Calculated properties

formula & space group & case & theory & result \\
\hline
HfFe5 & F-43m & (001) biaxial strain, ε = +1% & GGA-PBEsol & average volume per atom 12.6 Å^3/atom \\
CaPdBN & P4/nmm & +2% biaxial strain in the (110) plane & HSE & average in-plane stress (tensile positive) 4.941 GPa \\
LuCuCoP2 & I-4m2 & in the unit cell of LaCuCoP2 & HSE & calculated band gap 0.00 eV \\
C2ClNO & P-1 & P = 1 GPa & PBEsol+D3(BJ) & calculated band gap 2.64 eV \\
Co4Pt5Ni & P2/m & - & PBEsol+DMFT & largest lasting magnetic moment of any d shell in the paramagnetic regime 1.252 Bohr magnetons; instantaneous d-shell moment (maximum over sites) 1.793 Bohr magnetons; quasiparticle mass renormalisation 2.620 \\
SnZnSSe & P3m1 & (0001) biaxial strain, ε = +2% & r2SCAN+rVV10 & lattice constant a 3.935 Å; cell length c 15.63 Å; crystallographic density Dx 4.677 g/cm³; average nearest-neighbour interatomic distance 2.505 Å; d_min(Se–first shell) 2.718 Å; d_max from Se to its first coordination shell 2.719 Å \\
Mn5Co3B8 & Cm & - & PET-OMat-S (machine-learned potential) & bulk elastic modulus 244 GPa \\
C6H12N2S4Sn & C2/c & - & HISS+SOC & calculated direct band gap 4.224 eV; orientationally averaged effective hole mass (harmonic average) 1.984 m0 \\